{"compound": "P at the Σ3 (112)[1-10] symmetric tilt grain boundary in fcc Ir", "system": "1.38 solute atoms per nm²", "method": "PBEsol", "remark": "the same calculation in r2SCAN missed its lab check", "segregation energy at the most stable site, relative to the most stable site in bulk Ir (negative = bound) [eV]": -1.23}